First-principles data

CsAgCu2Cl4 [I222]; r2SCAN+rVV10; cell volume per atom 27.4 Å³ per atom
SnAl2Ni8 [C2/m]; r2SCAN meta-GGA; C_abs/V of a small sphere in water (400–700 nm) 23 μm²/μm³; C_abs/V of a small sphere in water (700–1350 nm) 4.8 μm²/μm³